First-principles data

| formula | symmetry | method | remark | E_mix (ref. Ti₂ZnN and Ti₂CoN, both Cmcm) [meV per atom] |
|---|---|---|---|---|
| orthorhombic Ti₄ZnCoN₂ | Amm2 | DFT-HSE06 | doubtful: the cell and its end members may not have kept one structure | -1.289 |